DFT results

Q: What does DFT (PBEsol) give for a Ta dopant on a Mo site (Ta_Mo) in Ti6MoFe (No. 139) (1 of 4 replaced)?
A: The density of states within about 0.4 eV of the Fermi level is 1.464 states/eV per atom.

Q: What does HSEsol+SOC give for the (010) surface plane of TeO2 (No. 43) (13.2 Å thin film)?
A: The ionization energy is 6.81 eV.

Q: What does r2SCAN+SOC give for the (001) surface plane of Nb3N (No. 62) (8.1 Å thin film)?
A: The work function is 3.54 eV.

Task: estimate the DFT (r2SCAN) result for Pt2PdNi4 (No. 160).
Answer: lattice constant a 2.668 Å, lattice constant c 44.28 Å, density 13.35 g/cm³, mean distance to the nearest neighbour 2.543 Å and shortest distance between two atoms 2.461 Å